| formula | symmetry | method | main component V$_{zz}$ of the EFG tensor at Sr [×10²¹ V/m²] | electric field gradient asymmetry η at the strontium nucleus | abs(C$_{Q}$) for Sr [MHz] | max. NQR freq. (Sr) [MHz] | main component V$_{zz}$ of the EFG tensor at Ti [×10²¹ V/m²] | electric field gradient asymmetry η at the titanium nucleus |
|---|---|---|---|---|---|---|---|---|
| Sr$_{2}$TiPd$_{3}$As$_{4}$ | P$\bar{4}$m2 | r2SCAN | 0.76 | 0.01 | 5.59 | 0.932 | 1.91 | 0.00 |